Simulation summary

## Ta5Si3N [No. 193], dilute Cd solute
DFT (r2SCAN) results
heat of solution of cadmium on the tantalum sublattice: 2.26 eV
solution energy of Cd on the Ta site at saturation: 2.26 eV
volume change per Cd atom substituting for Ta: 3.2 Å3